First-principles data

compound  symmetry  case  theory  remark  result
H transfer to the surface (SiH₃N(CH₃)₂* → SiH₂N(CH₃)₂* + H*) on the Si-terminated (112) slab of tetragonal MoSi₂ with a preadsorbed Br layer of 6.5 atoms nm⁻²  -  surface cell area 1.24 nm²  optB88-vdW//rev-vdW-DF2  the same calculation in rev-vdW-DF2 missed its lab check on clean surfaces' barriers; the surface itself rearranges; the layer rearranges into a higher form than its reference, and a lower one may exist; the layer has a lower arrangement that the search missed  activation energy (Ea) relative to the adsorbed reactant state 1.03 eV
gas-phase dissociative ionization e⁻ + CuF(hfac) → CuF⁺ + hfac + 2 e⁻  -  hfac: hexafluoroacetylacetonato  ωB97M-V//ωB97X-D3(BJ)  not checked against measurements  thermodynamic threshold energy at 0 K 13.55 eV
hydroxylated monoclinic ZrO₂(1̄11) surface (4.5 bridging OH/nm²)  -  intact adsorbed SiMe3(OEt), coverage = 0.75/nm2  r²SCAN on r²SCAN+rVV10 geometries  a bond of the surface opens  vacuum level with the adsorbate relative to that of the adsorbate-free surface -0.74 eV
hydroxyl-terminated monoclinic HfO₂ (1̄11) (terminal OH: 2.3 nm⁻², bridging OH: 2.3 nm⁻², H₂O: 2.3 nm⁻²)  -  surface Hf atom (bonded to 7 O, and to O of the adsorbate; 2.3 Å below the adsorbate-free surface's top heavy atom) beside adsorbed atomic O, coverage = 0.76/nm2  r²SCAN+rVV10  -  distance from Hf to its nearest bonded O neighbour 2.05 angstrom; distance from Hf to its farthest bonded O neighbor 2.31 angstrom; surface–adsorbate Hf–O bond length 2.42 angstrom
F-Si(100) surface (2×1, 1 F on each dimer atom)  -  etch step (*Si)SnF3 → *SiF + SnF2(g) (SnF2 leaving; once the site has reacted with 2 F2; Sn in place of the reacting Si atom), 1.18 nm² surface cell  RPBE//r²SCAN+rVV10  r2SCAN+rVV10 missed its lab check on desorption; may include the relief of strain in an etched pit  reaction energy for infinitely separated products -1.12 eV; desorption energy of the gas-phase product 0.13 eV
platinum dialuminide  Fm3̄m  Fᵢ center, most stable site, F next to 2 Al, host Pt displaced off the lattice sites, F taken from F₂ gas  RPBE on rescaled r²SCAN geometries  not checked against measurements; the lowest interstitial has a host atom off its site, which may take a high barrier to reach; in the undisturbed crystal it would dissolve less, bind to vacancies more strongly and perhaps move faster  solution energy E_sol excluding zero-point energy -1.84 eV; solution energy with zero-point vibrational energy (ZPVE) evaluated at the r2SCAN level -1.82 eV
(0001) surface of β-Si₃N₄ bearing 6.0 NH₂ and 6.0 NH per square nanometer  -  band of the rock of NH2 bonded to Si (the lower in wavenumber of 2 such; one mode per cell) at the reacting site after the step N-H* + HfI4 → N-HfI3* + HI, cell area 1.5 nm²  rev-vdW-DF2  not checked against measurements; the product may have lower forms  IIR per cell (E ⊥ surface) 4.3 km/mol
Ga-Zn-O in the amorphous phase (Ga:Zn at. ratio 1:2)  -  O atom (bonded to 2 Ga and 2 Zn; 3.57 Å from the defect) at an O vacancy with one H 2.6 Å away (charge -1; as H on metal; the missing O was bonded to 4 Zn; the metals nearest to the vacant site are Zn at 1.5 Å, Zn at 1.6 Å, Zn at 1.8 Å, Zn at 2.1 Å and Zn at 3.5 Å)  LAK on r²SCAN geometries  such values missed their lab check; a learned potential made the glass; metals trap two of the electrons, and in HSE06 such forms are almost never as stable as charge +1  ¹⁷O QCC (C_Q) -3.25 MHz
the aqueous cleavage of the Si-Br bond of Si(SiH3)3-Br (a cluster model of silicon after a halogen's etch) by HO2⁻ (keeping its O-O bond)  -  3 further explicit waters, etchant at 1 mol/L, associative path  B3LYP-D4/C-PCM  this method missed its lab check; rough, as its top isn't a saddle  Gibbs free energy increase at 25 °C between the two points that define the ωB97M-V barrier 26.9 kJ mol⁻¹
the aqueous cleavage of the Hf-O bond of HfF3-OHf(OH)3 (a cluster model of HfO2) by HF with H3O⁺  -  3 further explicit waters, etchant at 1 mol/L, its parts already together, a path on which the metal first binds the new group  LC-ωPBE-D3(BJ)/SMD//B3LYP-D4  this method missed its lab check; a structure keeps a stray imaginary mode; includes the metal's uptake of water; the metal may hold too few waters; forms with a further bridge, which can be much lower, were left out  Gibbs free energy of the reactant complex relative to the separated reactants at 25 °C -155.5 kJ mol⁻¹
wurtzite AlN with Ca on 16.7% of the cation sites and Si on 16.7% of the cation sites  -  (0001) film at -1% biaxial strain, one quasi-random Al32Ca8Si8N48 cell, uniform polarization reversal through the layered hexagonal structure  PBEsol  not checked against measurements  switching barrier Eb 497.3 meV per formula unit; ΔE(reversed − initial), same dopant site occupancy -8.7 meV per formula unit; half the switched polarization along c 131.3 μC/cm2
Mn occupying Ti sites at the (131) twin plane in C54 TiSi₂  -  solute coverage 2.74 nm⁻², axes a < b < c  PBEsol + Landauer transport  the same calculation in r2SCAN missed its lab check on pure metals' clean boundaries; the functionals differ widely on the added resistance; what a magnetic solute adds depends strongly on the functional; the functionals differ on the solute's moment; may not be converged; its magnetic state is unsure  impurity-induced excess boundary resistance (resistance × area) 0.45 fΩ m²; Sharvin-corrected specific resistance 2.37 fΩ m²; average probability of electron reflection 59.6 %; Landauer conductance per unit cross-sectional area 0.2515 ×10¹⁵ S/m²
gallium(III) nitride  -  As_N–Fᵢ pair, charge 0, spin 1/2, about Cs symmetry, nucleus: F with 3 Ga at 2.04 to 2.15 Å and 1 As at 2.15 Å, part of the defect, 2.15 Å from the atom with the most spin  HSE06  this charge is never the stable one  N↑ − N↓ in the atom's Voronoi cell 0.124 electrons; site-projected net spin of s character (PAW sphere) 0.006 electrons; p-orbital spin population in the atom's PAW sphere 0.108 electrons
ordered Mg₀.₁₂₅Zn₀.₈₇₅Se  F4̄3m  Ni_Zn center, site 24g of an ordered alloy, 4 Se neighbours, ⟨d⟩ = 2.46 Å  HSE06  less sure for a partly filled d or f shell; the host's gap may be too narrow; this method missed its lab check  charge-state transition level (−1/0) referenced to the VBM 1.89 eV; charge-state transition level (−1/0) under the CBM 0.61 eV
GaSb (F-43m) with Se on 1.56% of the Sb sites (2.7×10²⁰ cm⁻³)  -  periodic array of neutral dopants, at the undoped r2SCAN+rVV10 lattice  r²SCAN  not checked against measurements  change in Fermi level penetration into the conduction band caused by the spin–orbit interaction (undoped host, rigid-band model, matched electron concentration) -0.004 eV
hydroxylated α-cristobalite SiO₂(101) (single silanols, 4.9 OH/nm²)  -  band of the bend of CH bonded to two C and Ru (mixed with the C-C stretch of CH bonded to two C and Ru; the 4th highest in wavenumber of 5 such; 2 modes per cell) at the reacting site before the step O-Ru(C5H5)* + H2O + H2O → O-Ru(OH)* + CpH + H2O (earlier: RuCp2 binds at O-H and loses Cp as CpH), cell area 1.6 nm²  r²SCAN+rVV10  not checked against measurements  IIR per cell (E ⊥ surface) 1.2 km/mol